Task: estimate the r2SCAN+rVV10 result for C₂H₄ on the Ge(100)-(2×1):Cl surface, one Cl on every dimer atom (molecular adsorption, coverage 0.78 nm⁻²) (remark: at best metastable, as a reacted form is lower in r2SCAN+rVV10).
Answer: shortest nonbonded distance from H of the adsorbed species to Cl of the substrate surface 3.09 angstrom, maximum adsorption-induced C–C bond length change 0.001 angstrom and largest C-H bond length change upon adsorption 0.001 angstrom